DFT results

[DFT (r2SCAN)] YScGaGe (space group Amm2, No. 38): ρλ product along the least favorable axis = 109 ×10⁻¹⁶ Ω m²
[DFT (r2SCAN)] ZrTa5 (space group Cmmm, No. 65): ρλ product along the least favorable axis = 7.32 ×10⁻¹⁶ Ω m²